Simulation summary

We ran r²SCAN+rVV10 on a self-standing TiO2(001) film of 6 cationic layers derived from the bulk brookite structure (orientation given for a 9.2 × 5.4 × 5.1 Å bulk cell, each surface carrying 2 adsorbed HF per 50 Å²) (remark: not checked against measurements) and found that its average cation Bader charge in cation layer 1 from the surface (averaged over both surfaces) is 2.33 e, its average cation Bader charge in cation layer 2 from the surface (averaged over both surfaces) is 2.35 e and its average cation Bader charge in cation layer 3 from the surface (averaged over both surfaces) is 2.35 e.
When the reaction Ni(dmap)2(g) + 2 SiH4(g) → NiSi2(s) + CH3N(CH3)CH2C(CH3)O(g) + CH3CHCH2(g) + CH3NCH2(g) + 4 H2(g) + H2O(g) (dmap: 1-dimethylamino-2-propoxide) is calculated with ωB97M(2) with measured sublimation enthalpies and rev-vdW-DF2's formation energy of the solid (remark: the same calculation in ωB97M-V missed its lab check), the enthalpy of reaction at 298 K is 0.70 eV.
When a C atom (bonded to 3 H and C) of intact adsorbed MeCHO on 0.5 ML O(3-fold hollow)/Mo(110)-(2×1) (at a coverage of 0.89/nm²) is calculated with RPBE ΔSCF on r²SCAN+rVV10 geometries, the binding energy of the C 1s photoemission line (zero at the Fermi level, calibrated using one measured line) is 284.29 eV.
When lead-doped SiGe (F-43m) with a dopant concentration of 7.3×10²⁰ atoms/cm³ (3.12% of the germanium replaced) (non-SOC calculation, ordered alloy host at its undoped r2SCAN lattice constants, periodic neutral impurity array) is calculated with TASK on r²SCAN geometries (remark: not checked against measurements), the number of delocalized host-band carriers per dopant atom is 0.00.
We ran r²SCAN+rVV10 on a free-standing (11-20) film of 5 cation layers cut from wurtzite (P63mc) AlN (bare) (remark: not checked against measurements) and found that its surface stress along the 4.97 Å cell edge (tensile positive) is -0.74 N/m, its in-plane surface stress normal to the 4.97 Å lattice vector (positive = tensile) is -0.73 N/m and its surface shear stress magnitude along the 4.97 Å cell vector is 0.00 N/m.
When the reaction PFBr2(g) → PBr2(g) + F(g) is calculated with B2GP-PLYP-D3(BJ)//ωB97X-D3(BJ) (remark: not checked against measurements), the bond dissociation energy at 0 K is 4.79 eV.
When the gas-phase reaction Hf(nPr)Cl3 → HfCl3 + nPr is calculated with PBE0-D3(BJ), the r(Hf-C), leaving ligand, reactant geometry is 2.162 Å, the Wiberg-Mayer bond order to the leaving group (total) is 0.91, the relaxed force constant of the dissociating bond is 215 N/m, the q_Bader(leaving ligand) in the reactant is -0.46 e and the De (frozen fragment geometries) is 356 kJ/mol.
When the dissociation of adsorbed CH3N(C)CH2CH2N(CH2)CH3 into adsorbed CH3N(C)CH2CH2N(CH)CH3 and H on the Al/Ni-terminated NiAl(110) surface is calculated with optB88-vdW//rev-vdW-DF2 (remark: the same calculation in rev-vdW-DF2 missed its lab check), the activation energy from the adsorbed reactant is 0.79 eV.
When an isolated system of one neutral rubidium atom and one neutral thallium atom (lowest-lying state found, unrestricted orbitals) is calculated with scalar-relativistic r²SCAN, the total spin squared ⟨S²⟩ at an interatomic distance of 0.8 Å is 2.03, the total spin squared ⟨S²⟩ at an interatomic distance of 0.9 Å is 2.02, the total spin squared ⟨S²⟩ at an interatomic distance of 1 Å is 2.02, the total spin squared ⟨S²⟩ at an interatomic distance of 1.1 Å is 2.01, the total spin squared ⟨S²⟩ at an interatomic distance of 1.2 Å is 2.01 and the total spin squared ⟨S²⟩ at an interatomic distance of 1.3 Å is 2.01.
When the reaction N-H* + MoCl5 → N-MoCl4* + HCl on amorphous Si2N2O (1.7 NH2/nm², 3.4 OH/nm², 3.4 NH/nm²) (supercell area of 1.18 nm²) is calculated with rev-vdW-DF2//r²SCAN+rVV10 (remark: not checked against measurements; its edge-sharing tetrahedra may be unusually reactive; one patch of a glass that a learned potential made; the slab has a lower form), the reaction energy to the fully separated products, referenced to the separated reactants is -0.28 eV.
We ran B3LYP-D4/C-PCM with no outer waters on aqueous [Rh(OH)4(H2O)2]⁻ (octahedral, singlet) and found that its highest vibrational wavenumber in the harmonic approximation is 3790 cm^-1.
When c-Si (Fd-3m) at a substitutional N doping level of 7.7×10²⁰ cm⁻³ (atomic fraction 1.56%) (periodic dopant array, charge state q = 0, cell fixed to the undoped r2SCAN lattice, local symmetry 3m, no SOC) is calculated with LAK on r²SCAN geometries (remark: not checked against measurements; another form is close in energy, and other methods may prefer it), the doping-induced valence band edge shift (aligned at the host cores) is -0.021 eV, the fraction of spectral weight preserved at the valence band edge is 89 %, the nitrogen character of the valence band edge is 1.8 %, the minority-spin VBM minus majority-spin VBM is -0.017 eV, the ΔE_CBM (doped minus undoped, host cores aligned) is -0.061 eV and the remaining spectral weight at the bottom of the conduction band is 51 %.
When the second intermediate in the aqueous cleavage of the Si-N bond of Si(OH)2-NH in the ring Si(OH)2NH(SiH2NH)2 (a cluster model of silicon nitride) by acid hydrolysis with H3O⁺ (3 further explicit waters, etchant at 1 mol/L, associative path; at this point: adduct) is calculated with ωB97M-V/SMD//B3LYP-D4, the Wiberg bond index of the Si–N bond to the leaving group is 0.32, the net atomic charge of the silicon centre from intrinsic atomic orbitals is 1.82 e and the IAO-derived partial atomic charge on the N being displaced is -0.96 e.
When a Ga atom (bonded to 4 O at 1.81 to 1.89 Å) (the lower in coupling of 2 such) in a-In–Ga–Zn–O with cation ratio In:Ga:Zn = 1:3:2 (pristine structure from quench run 4) is calculated with r²SCAN with semicore states (remark: such values missed their lab check; a learned potential made the glass; the sign means little, as η is near 1), the C_Q(⁷¹Ga) is 15.0 MHz.
We ran r²SCAN with semicore states on a Zn atom (bonded to 4 O at 1.96 to 2.10 Å) in amorphous In-Zn oxide (In:Zn = 2:1) (defect-free, quenched sample 2) (remark: such values missed their lab check; a learned potential made the glass) and found that its nuclear quadrupole coupling constant C_Q of ⁶⁷Zn is 30.5 MHz.
We ran HISS on a-HfO2/a-In3GaZn2O8 interface with a nearby oxygen vacancy (0.0 Å into the amorphous HfO2 from interface 2, total charge +1, reaction: H in the O vacancy → the vacancy + H on a nearby anion) (remark: one path at one site in one model; the reactants have a lower arrangement; the products have a lower arrangement; not checked against measurements) and found that its ΔE_rxn is 1.32 eV.
We ran harmonic transition-state theory on RPBE//rev-vdW-DF2 on the reaction SiHF3* → SiF3* + H* on Si-terminated MnP-type RhSi(011) (axes b < a < c) (remark: the saddle is mainly another motion than the bond's breaking) and found that its log10 of the reverse rate constant in s⁻¹ at 300 °C, per site at unit coverages is 5.4 and its reactive sticking coefficient at 300 °C (log10) is -6.5.
We ran r2SCAN on Al_Si in the Mo(110)/a-SiO2/Mo(110) stack with 1.8 excess O per nm² (4-fold O-coordinated site in a-SiO2, 3.2 Å from the electrode's outermost plane at interface 1, 8.9×10¹³ cm⁻²) (remark: one site in one model) and found that its electrons donated by the defect to the electrode (Bader) is -0.35, its shortest bond length of the Al atom, to O is 1.71 Å and its net Bader charge of the Al atom is 2.58 e.
When the reaction O-H* + Hf(NMe2)4 → O-Hf(NMe2)3* + HNMe2 (Hf(NMe2)4 = tetrakis(dimethylamido)hafnium) at a full inhibitor layer of ethanol (bound by EtOH + OH* → C2H5O* + H2O; 5.6 per nm²), less one molecule per cell, on Cu2O(100) model of the Cu native oxide, with 5.6 bridging OH sites per nm² (1.43 nm² supercell, gas pressure 10 Pa) is calculated with transition-state theory on rev-vdW-DF2//r²SCAN+rVV10 (remark: not checked against measurements; with estimated vibrations), the log10(net TOF / s⁻¹) at 150 °C, without competing reactions is -15.2, the log10(net TOF / s⁻¹) at 250 °C, without competing reactions is -13.5 and the log10(net TOF / s⁻¹) at 350 °C, without competing reactions is -12.4.
When N in place of O at the 180° domain wall on (100) in polar orthorhombic (Pca21) HfO2 (with the tetragonal pattern reversed and the polar layers in register, charge -1, defect at (0.25, 0.75, 0.25) of the non-polar parent's cell, 3-fold O site, one defect per 51 Å² of wall) is calculated with PBEsol on r²SCAN+rVV10 geometries (remark: not checked against measurements; uncorrected for its images' field, which can attract the wall), the binding energy of the defect to the domain wall, positive for attraction is 0.064 eV and the absolute energy difference between the two domains is 0.002 eV.
We ran rev-vdW-DF2 on H2* on Si-terminated Mo5Si3(110) and found that its r(H–H) within the adsorbate is 0.75 Å.
When interstitial tin in monoclinic ZrO2 (in the lowest-lying minimum on its diffusion path) is calculated with HSE06 (remark: not checked against measurements), the minimum principal component of the elastic dipole tensor, charge state +4, Fermi level at the valence band maximum (positive for expansion) is 7.1 eV, the intermediate principal component of the defect elastic dipole in charge state +4, Fermi energy at the valence-band maximum, positive for a defect that expands the host is 27.7 eV and the elastic dipole tensor, max. principal value (q = +4, EF at VBM, > 0 for expansion) is 34.7 eV.
We ran HSE06 at r²SCAN's lattice on a carbon–germanium defect pair (C_O–Ge_Al) in sapphire (Al2O3) (charge -1, C1 symmetry, local vibrational mode: the highest of 2) (remark: its lab check passed, but had no case like this) and found that its harmonic frequency ω is 1082 cm^-1.
When (cyclopentadienyl)tris(dimethylamido)hafnium adsorbed on a full inhibitor layer of methanethiol (bound by MeSH → CH3S* + ½ H2; 6.3 per nm²) on bare ruthenium(0001) (supercell area of 1.57 nm²) is calculated with r²SCAN+rVV10, the smallest separation between an Hf atom of the molecule and an H atom of an inhibitor is 3.19 Å, the precursor Hf height above the top non-hydrogen atom of the undisturbed layer is 3.7 Å and the Q_Bader(adsorbate) is 0.00 e.